First-principles data

1. NbMoS4 (space group Cm), 2D slab, 1 ML: vdW-DF-C09 density of states within about 0.2 eV of the Fermi energy 0.504 states/eV per atom
2. SiGe3N4O2 (space group P1): PBE+D3(BJ) electron band mass 0.40 m0
3. TaMoSe4 (space group P-6m2), V_Mo⁰ center, 24-atom supercell: r²SCAN density of states within about 0.4 eV of the Fermi energy 0.650 states/eV per atom
4. CoNiGeSi(010) (space group P21/m), thickness t = 6.5 Å: PBE work function 4.39 eV
5. InAlO3 (space group R32): PBEsol unit-cell parameter a 5.189 Å, lattice parameter c 13.61 Å, crystal density 5.961 g/cm3, average distance from each atom to its closest neighbor 1.973 Å, avg. distance from O to its 2 NNs 1.954 Å
6. RuNbO4 (space group Cmmm): optB88-vdW (remark: doubtful: it includes the strain energy of another functional's geometry) formation energy per atom -2.11 eV/atom
7. rutile GeO2(100), thickness t = 4.5 Å: HSE06 IP 9.90 eV
8. YRh2Ge2(100) (space group I4/mmm), thickness t = 4.1 Å: r²SCAN work function 4.41 eV
9. ThCo2As2(100) (space group P4/nmm), thickness t = 4.1 Å: PBEsol average distance from each atom to its closest neighbor 2.359 Å, distance between the top and bottom atomic planes of the slab 3.182 Å, minimum atomic pair distance r_min 2.317 Å
10. Y3TiO6 (space group R3): PBEsol (remark: doubtful: it includes the strain energy of another functional's geometry) mixing energy relative to Y2O3 and Ti2O3 in the R-3c structure 77.95 meV/atom
11. rutile VO2(001), thickness t = 5.6 Å: PBEsol surface energy 1.25 J m-2
12. ZnSiO3(100) (space group C2/m), thickness t = 17.8 Å: AM05 IP 6.21 eV
13. CeOS (space group P3m1): HSE06 computed lowest direct bandgap 1.056 eV
14. Hf2TiC3(010) (space group Immm), thickness t = 9.0 Å: r²SCAN work function 4.17 eV
15. InGaSeTe (space group R3m): PBE+D3(BJ) formation energy per atom -0.35 eV/atom
16. ordered Al0.5Ga0.5As(010) (space group Cm), thickness t = 4.0 Å: AM05 electron affinity (EA) 3.50 eV